Simulation summary

With HSE06+D3(BJ), we obtain for O$_{4}$SeTe [C2, monoclinic] (remark: doubtful: it includes the strain energy of another functional's geometry) an energy relative to the Pmmn order of -5.513 meV/atom.